DFT-r2SCAN run on CN3Nb2Ti2 (space group Cmmm, No. 65), Va(Ti)^{×} defect, 32-atom cell, chemical potentials of the pure elements (remark: doubtful: it includes the strain energy of another functional's geometry) finished: defect formation enthalpy ΔHf = 2.99 eV
PET-OMat-S (machine-learned potential) run on CdMg (space group Pmma, No. 51), (110) face, 5.5 Å thick layer finished: surface energy per unit area = 0.48 J m-2
DFT-PBEsol run on L12 Ni3Fe (space group Pm-3m), neutral Ni vacancy, 32-atom cell finished: electronic DOS in a window of about ±0.4 eV centered on the Fermi energy = 0.862 states/eV per atom, spin polarization near EF = -55.53 %, M_tot per cell = 37.16 Bohr magnetons, max. atomic spin moment ms = 2.878 Bohr magnetons
DFT-PBEsol run on Al2As5Ga2In (space group I-4m2, No. 119), (100) face, 8.1 Å thick layer finished: valence band maximum below the vacuum level = 5.02 eV